DFT results

| compound | symmetry | system | functional | result |
|---|---|---|---|---|
| GaIr2Zn | No. 123 | - | rev-vdW-DF2 | density of states within about 0.4 eV of the Fermi level 0.298 states/eV per atom |
| C3MoY3 | No. 63 | La incorporated on the Y sublattice (LaY) (site 1 of 2), with 16.7% lanthanum | MN15-L | density of states within about 0.4 eV of the Fermi level 0.379 states/eV per atom |
| GaRu4Y5 | No. 123 | - | r2SCAN meta-GGA | formation energy -0.4 eV per atom |
| (1 1 0)-oriented pyrite palladium pernitride surface | - | t_film = 3.4 Å | r2SCAN meta-GGA | ionization potential 4.6 eV |